Computed values

According to HISS, Te on O's site in monoclinic HfO2 [P21/c] (on the O site with 4 Hf neighbours at a mean 2.20 Å, net spin 1 μB at charge +5 and 0 μB at charge +4, in a metastable form at charge +5) (remark: it has rearranged away from the named sites; one charge is never the lowest (negative U); an unsure charge correction; such values missed their lab check) has a free-to-bound emission linewidth at 0 K (electron capture in charge state +5) of 0.52 eV.